DFT results

compound	system	method	height of Pd above the clean surface's top atoms [Å]	displacement of Pd from the lattice site [Å]	distance from Pd to the nearest Si [Å]	distance from Pd to the nearest Ni [Å]	Bader charge of Pd [e]	largest displacement of a host atom [Å]
Pd in place of one Ni atom 0.5 Å below the Ni/Si-terminated NiSi(111) surface	axes b < a < c	rev-vdW-DF2	-0.35	0.19	2.41	2.68	-0.69	0.27